Simulation summary

[r2SCAN+U+rVV10] NiOF3 (P-1, #2): mean atomic volume = 11.8 A^3/atom
[DFT-r2SCAN] Ca2Cu2SbP (P-6m2): Fermi-level DOS including spin-orbit effects = 0.09 per eV per atom
[r2SCAN+rVV10] CrPb2Tl3Se6 (C2/m, #12): magnetization = 0.070 T, spin polarization P at the Fermi energy = 31 %
[DFT-r2SCAN] CuSrRaO3 (C2/m, #12): magnitude of m_s(Cu) with SOC = 0.43 Bohr magnetons